[rev-vdW-DF2] RbVOI4 (space group No. 12): density of states within about 0.4 eV of the Fermi level = 0.479 states/eV per atom, spin polarisation near the Fermi level = 37.82 %, largest spin moment on one atom = 0.787 μB
[DFT-HSE06] In2SbTe (space group No. 123), (110) slab, thickness t = 12.2 Å: density of states within about 0.2 eV of the Fermi level = 0.255 states/eV per atom
[PET-OMAD-S (machine-learned potential)] HfNb3V2N6 (space group No. 156), substitutional lead impurity at the hafnium site, 1/4 substitution: substitution energy = 6.74 eV
[PET-MAD-S 1.6 (machine-learned potential)] Be3ZnTe2S2 (space group No. 35): transverse speed of sound in a polycrystal = 3.163 km/s, elastic Debye temperature = 387.1 K
[DFT-r2SCAN] MgTi2Ir2 (space group No. 127), (101) slab, thickness t = 10.9 Å: density of states within about 0.2 eV of the Fermi level = 0.686 states/eV per atom
[AM05] M-type lutetium tantalate, substitutional nickel impurity at the tantalum site, 1/4 substitution: net spin moment of the cell = 1 μB, largest spin moment on one atom = 0.293 μB
[vdW-DF-cx] MgGaAlO4 (space group Cm), neutral Al vacancy (6-fold site), 28-atom cell: net spin moment of the cell = 3 μB, largest spin moment on one atom = 0.639 μB
[DFT-PBEsol] Sc4O (space group No. 64) (remark: without LO-TO splitting): highest zone-center phonon = 382 cm-1